Simulation summary

| compound | symmetry | system | functional | remark | result |
|---|---|---|---|---|---|
| MgO | Fm-3m | Ag_{Mg} center, defect charge of -1 | GGA-PBEsol | - | distance from Ag to O (the 6 nearest O) 2.28 Å; stretching force constant between Ag and O (the 6 nearest O) 4.4 eV/Å² |
| beta-Si3N4 | P63/m | Sb on N's site, on the N site with 3 Si neighbours at a mean 1.74 Å, net spin 1 μB at charge +1 and 0 μB at charge 0 | HSE | it has rearranged away from the named sites; one charge is never the lowest (negative U); such barriers missed their lab check, and real ones can be far lower | Marcus capture barrier (electron capture at charge +1) 1.59 eV; classical capture barrier from the configuration-coordinate curves (hole capture at charge 0) 0.18 eV; Marcus capture barrier (hole capture at charge 0) 0.08 eV |
| gas-phase reaction SMe2 → SMe + Me | - | - | PBE0-D3(BJ) | - | S-C distance to the leaving ligand in the reactant 1.796 Å; total Wiberg-Mayer bond order to the leaving ligand 1.03; relaxed force constant of the bond that breaks 316 N/m; Bader charge on the leaving ligand in the reactant -0.01 e; electronic dissociation energy to unrelaxed fragments 354 kJ/mol |
| gaseous TaHCl4 | - | - | PBE0-D3(BJ) | - | Ta-H distance (centre to ligand) 1.722 Å; shortest Ta-Cl distance (centre to ligand) 2.260 Å; longest Ta-Cl distance (centre to ligand) 2.290 Å; intrinsic atomic orbital charge on the central Ta 1.21 e; Bader charge on the central Ta 2.47 e |
| N_O in amorphous In-Ga oxide (In:Ga = 3:1) | - | charge 0, with N bonded to Ga at 1.95 Å, In at 2.19 Å, In at 2.28 Å, In at 2.44 Å | r²SCAN | a learned potential made the glass | Bader charge of that N -1.22 e |
| OH-terminated amorphous Al₂O₃ (7.2 OH nm⁻²) | - | surface O atom (bonded to H and Al, and to W of the adsorbate; 0.6 Å below the adsorbate-free surface's top heavy atom) beside reacted W(NtBu)2(NMe2)2 (turned into C12H31N4W (with H from the slab, on O)), at a coverage of 0.45/nm² | r2SCAN on r2SCAN+rVV10 geometries | one small patch, and a learned potential made the glass; the surface is metastable, as it has a lower form; other products may be lower | Bader charge of O (ground state) -1.39 e; Bader charge of O (with the core hole, counting its charge) -0.90 e |
| Ba-doped polar orthorhombic Hf₀.₅Zr₀.₅O₂ (Pca2₁) with Ba on 3.12% of cation sites and charge-compensating vacancies on 1.56% of O sites | - | zero external stress, single Zr₁₆Hf₁₅BaO₆₃ SQS cell, concerted ferroelectric switching by O migration across the cation layers via Pbcm | r2SCAN+rVV10 | this method missed its lab check; real films switch at far lower fields | intrinsic coercive field from the path's steepest slope (forward) 16.1 MV/cm; intrinsic coercive field from the path's steepest slope (backward) 16.6 MV/cm |
| HCl + Ti(OH)₃(NHTi(OH)₃) → Ti(OH)₃(NH₂) + TiCl(OH)₃ (in water) | - | 1 M undissociated species in pure water, implicit solvent only | r2SCAN-D4/SMD//B3LYP-D4 | checked against only a few measurements | Gibbs energy of reaction at 25 °C -114.1 kJ/mol |
| the reaction SiCl2I* → SiCl2* + I* on Mo/Si-terminated tetragonal MoSi2(110) | - | - | harmonic transition-state theory on rev-vdW-DF2 | this method missed its lab check on barriers | log10 of the forward rate constant in s⁻¹ (200 °C) 11.8; log10 of the forward rate constant in s⁻¹ (300 °C) 11.9; log10 of the forward rate constant in s⁻¹ (400 °C) 12.1; log10 of the backward rate constant in s⁻¹ (300 °C, per site at unit coverages) 12.7 |
| outward hopping of O atoms at the Al₃Sc(111) surface with Al/Sc termination | - | O adlayer at 10.3 at./nm² (9 at./cell), only the most weakly held atom starting below the surface, from its energetically preferred site within a depth of 2.15 Å to its preferred surface site | BEEF-vdW on rescaled rev-vdW-DF2 geometries | not checked against measurements; the layer reconstructs the surface, and other reconstructions may be lower | overall barrier (without zero-point energy) 1.67 eV |
| Ru(0001) with an adatom | - | reaction Ru(HCOO)2* → Ru(HCOO)2(g) at the added Ru atom (originally bonded to 3 Ru), 1.57 nm² slab cell | rev-vdW-DF2//r2SCAN+rVV10 | not checked against measurements; its electronic state is in doubt | desorption energy of the etch product 4.48 eV |
| short-circuited SrRuO₃/PbTiO₃/SrRuO₃ (001) capacitor with a tetragonal P4mm film and RuO₂-terminated electrodes | - | ferroelectric thickness 17 cation layers, PbO terminal planes, -3% strain along both in-plane axes, cubic perovskite SrRuO₃ contacts strained to match the film, ideally abrupt interfaces, one domain | RPBE on r2SCAN+rVV10 geometries | the same calculation in HSE06 missed its lab check; sensitive to spin; carriers spilled into the film in r2SCAN+rVV10, so barriers and fields reflect a pinned band edge, not the interface | electron barrier (interface that the polarization points away from) 1.49 eV; electron barrier (interface that the polarization points toward) -0.29 eV; hole barrier (interface that the polarization points away from) 0.30 eV; hole barrier (interface that the polarization points toward) 2.09 eV |